Compound & Case & Theory & Remark & O 1s binding energy (referenced to the vacuum level of the adsorbate-free surface, calibrated to one measured line) [eV] & O 1s chemical shift referenced to the substrate's own O 1s line [eV] \\
\hline
α-cristobalite SiO2(101) surface with 4.9 single silanol groups per nm² & surface O atom (bonded to Si, and to Ga of the adsorbate; accepting an H bond from O; 0.4 Å below the adsorbate-free surface's top heavy atom) beside reacted Ga(NMe2)3 (turned into C6H19GaN3 (with H from the slab, on O)), surface coverage 0.61 nm⁻² & PBEsol ΔSCF on r²SCAN+rVV10 geometries & its lab check passed, but had no case like this; other products may be lower & 536.91 & -1.03 \\